orthorhombic Ti3TaNb2W3Al3 (Imm2) was studied in LAK (remark: doubtful: it includes the strain energy of another functional's geometry), where its enthalpy of mixing ΔH_mix from the F-43m end members TiNbWAl and TiTaWAl equals -0.223 meV/atom.